Calculated properties

Task: estimate the r²SCAN result for TiW3 (Fm-3m).
Answer: volume 15.8 Å³/atom

Q: What does r²SCAN give for Mg2IrSn (P63/mmc)?
A: The net magnetic moment is 0.00 μB/atom.

Q: What does r²SCAN give for β-NaFeO2-type lithium indium sulfide?
A: The binding energy of a hydrogen-like donor is 93.5 meV, the orbital radius of a hydrogen-like donor is 10.3 Å and the static permittivity that screens a point charge is 7.5.

Q: What does r2SCAN+rVV10 give for the (0001) surface of Ta3SiS6 (P63/mcm)?
A: The work function is 5.16 eV.

Q: What does r2SCAN+rVV10 give for ordered AlSb0.5P0.5 (P-4m2)?
A: The formation energy is -0.41 eV/atom.

Task: estimate the r²SCAN result for SmMnB4 (Pbam).
Answer: bulk modulus 179 GPa

Task: estimate the GGA-PBEsol result for Sr3In4Pb (Cmcm).
Answer: bulk modulus 37 GPa

Q: What does r²SCAN give for wulfenite (lead(II) molybdate) (I4_1/a)?
A: The formation energy is -1.98 eV/atom.
When it is measured, the formation enthalpy is -1051.9 kJ/mol (wulfenite, 298.15 K).

Q: What does r²SCAN give for Fe4Co5Ge (101) (C2/m)?
A: The surface energy is 2.38 J/m2.

Q: What does r²SCAN give for the (111) surface of ZrZn2Sn (P4/mmm)?
A: The work function is 4.35 eV.

Task: estimate the r2SCAN0 result for Na3LuF6 (R3).
Answer: calculated band gap 9.86 eV

Task: estimate the r²SCAN result for Dy2Nb3Si4 (P21/c).
Answer: energy of the cheapest swap of two unlike atoms 1.72 eV

Q: What does r2SCAN+rVV10 give for CaZn2P2 (P-3m1)?
A: The density is 4.11 g/cm³, the energy above competing phases is -105 meV/atom and the cohesive energy is 3.38 eV/atom.

Task: estimate the the study of adsorption in BEEF-vdW (on RPBE's structures) result for ZrRh (010) (Cmcm).
Answer: spread of the adsorption energy of O over BEEF-vdW's ensemble 0.27 eV

Task: estimate the r2SCAN+rVV10 result for CuMnInSe3 (Cm).
Answer: bulk modulus 61 GPa

Q: What does r²SCAN give for Mg2MnWO6 (R3)?
A: The shear modulus is 69 GPa and the Young's modulus is 179 GPa.

Q: What does r²SCAN give for a neutral Pd monovacancy in Pd3Ga7 (Im-3m)?
A: The change of the net moment by a vacancy is 0.00 μB.

Q: What does r²SCAN give for HoRhO3 (210) (Pnma)?
A: The surface energy is 2.10 J/m2.

Task: estimate the r2SCAN, against HSE06's band edges result for interstitial Zn in wurtzite-stannite Cu2HgGeS4 (Pmn21).
Answer: defect's donor level, below the conduction-band bottom 0.37 eV and defect's deepest level, from the nearer band edge 0.37 eV

Q: What does r²SCAN give for barium orthoarsenate (R-3m)?
A: The formation energy is -2.52 eV/atom.
Experiment gives it a formation enthalpy of -3421 kJ/mol (298 K).

Q: What does HSE give for α-ZnP2O6 (C2/c)?
A: The calculated band gap is 7.15 eV.

Q: What does r2SCAN+rVV10, without spin-orbit coupling, at 300 K give for Al2TeS5 (P1)?
A: The density-of-states mass of the electrons is 1.37 mₑ and the density-of-states mass of the holes is 6.73 mₑ.

Task: estimate the r²SCAN result for Zr5In2C3 (R-3m).
Answer: formation energy -0.88 eV/atom

Q: What does r²SCAN give for Ag3Rh2IrS6 (C2/m)?
A: The volume is 19.4 Å³/atom.

Task: estimate the r²SCAN result for perovskite bismuth indate (Pna2_1).
Answer: shear modulus 48 GPa and Young's modulus 126 GPa

Q: What does the study of a defect in DD-RSH-CAM (with r2SCAN's lattice and size correction) give for a H interstitial defect in Ga2SnO4 (Ama2)?
A: The defect's donor level by DD-RSH-CAM, below the conduction-band bottom is 1.72 eV, the defect's acceptor level by DD-RSH-CAM, above the valence-band top is 3.50 eV, the defect's deepest level by DD-RSH-CAM, from the nearer band edge is 1.72 eV and the formation energy of interstitial H⁺ at the valence-band top, from H2 gas, by DD-RSH-CAM is -1.90 eV.

Task: estimate the r2SCANh result for Mg16SbS15 (Fmm2) (remark: the magnetic order is undecided).
Answer: net magnetic moment 0.03 μB/atom

Q: What does r²SCAN give for Mn5Rh6Al (Cmmm)?
A: The elongation of the equilibrium shape is 1.01, the flatness of the equilibrium shape is 1.01, the mean surface energy of the equilibrium shape is 2.071 J/m², the formation energy of a 5 nm particle is -0.336 eV per atom and the sphericity of the equilibrium shape is 0.94.

Q: What does derived from HSE06, and from the study of doping limits (r2SCAN, against HSE06's band edges) give for CuCdAlS3 (C222)?
A: The span between the two doping limits is 1.33 eV.

Task: estimate the HSE result for Ag2BeSiTe4 (I-4).
Answer: calculated least direct gap 1.82 eV and calculated band gap with spin-orbit coupling 1.50 eV

Q: What does r²SCAN give for Ca16Ge16PN31 (110) (C2) (remark: may be polar)?
A: The surface energy is 1.67 J/m2.

Task: estimate the derived from HSE06, and from the study of doping limits (r2SCAN+rVV10, against HSE06's band edges) result for chalcopyrite CuGaTe2 (I-42d).
Answer: span between the two doping limits 1.04 eV